Computed values

Q: What does r²SCAN+rVV10 give for a (111)-oriented surface of Li12InAl3Sb8 (P-4) (remark: may be polar)?
A: The surface energy σ is 0.59 J/m².